Computed values

According to DFT (r2SCAN), 2H-SiC in P63mc (started as wurtzite) has an energy relative to the C2 structure of -815.2 meV/atom. According to DFT (r2SCAN), β-quartz SiO2 (remark: doubtful: it includes the strain energy of another functional's geometry) has an energy relative to the C2 structure of -36.75 meV/atom.